Calculated properties

| crystal | symmetry | case | functional | remark | result |
|---|---|---|---|---|---|
| gas-phase dissociation nBuSH⁺ → CH2CH2SH + C2H5⁺ | - | parent molecule: 1-butanethiol | ωB97M-V//ωB97X-D3(BJ) | not checked against measurements | dissociation energy at 0 K 2.73 eV |
| gas-phase dissociation TiCl3(OSiMe3)⁺ → TiCl2(OSiMe3)⁺ (rearranged) + Cl | - | - | ωB97M-V//ωB97X-D3(BJ) | not checked against measurements | dissociation energy at 0 K 1.87 eV |
| amorphous mixed oxide of indium, gallium and zinc in the atomic proportions 1:1:2 | - | O atom (bonded to 1 In and 2 Zn; 2.59 Å from the defect) at interstitial H (charge -1; as H on metal; nearest metals Zn at 1.7 Å, Zn at 1.9 Å, In at 2.2 Å, Zn at 2.7 Å and Ga at 3.5 Å) | LAK on r2SCAN geometries | such values missed their lab check; a learned potential made the glass; usually not the lowest form at this charge; the sign means little, as η is near 1 | quadrupole coupling C_Q of ¹⁷O 3.75 MHz |
| Ru | P63/mmc | jump of one solute Pd atom into a neighboring Ru vacancy, d = 2.7 Å, Δ(x, y, z) = (1, 1, 0) in fractional coordinates | r2SCAN + a wind-force scattering model | this method missed its lab check; its sign is often wrong in transition metals | electron-wind coefficient K, the wind's effective charge times the resistivity (negative if pushed along the electron flow) (current along the jump) -35 μΩ cm |
| the reaction AlHCl2* → AlHCl* + Cl* on Rh(111) | - | - | harmonic transition-state theory on rev-vdW-DF2 | this method missed its lab check on barriers | log10 of the forward rate constant in s⁻¹ (200 °C) 10.6; log10 of the forward rate constant in s⁻¹ (300 °C) 10.9; log10 of the forward rate constant in s⁻¹ (400 °C) 11.1; log10 of the reaction probability per collision from the gas (300 °C) 0.0 |
| gaseous WCl5(OH2) | - | name: aquapentachlorotungsten | r2SCAN-D4//ωB97X-D3(BJ) | not checked against measurements | vertical ionization energy 8.08 eV; vertical electron affinity 2.74 eV; adiabatic electron affinity 3.09 eV; anion vertical detachment energy 3.29 eV |
| bare TiN(100) | - | reaction CHO2* → H* + CO2 at a full inhibitor layer of HCOOH (bound by HCOOH → CHO2* + ½ H2; 5.6 per nm²), 1.78 nm² cell | transition-state theory on optB88-vdW//r2SCAN+rVV10 | r2SCAN+rVV10 missed its lab check on layers' densities and losses; a higher saddle may lie on the way | Arrhenius activation energy of the forward reaction (250 °C) 1.97 eV; log10 of the rate constant of the forward reaction in s⁻¹ (250 °C) -4.6; log10 of the reverse rate constant in s⁻¹ (250 °C) 12.3 |
| GaEt3 adsorbed on α-cristobalite SiO2(101) with 2.4 OSiMe3 and 2.4 OH per nm² | - | coverage 0.61 per nm², intact | rev-vdW-DF2//r2SCAN+rVV10 | not checked against measurements; distant slab atoms move, so it may depend on the cell's size; one of several forms of this termination | adsorption energy (negative if bound) -0.56 eV |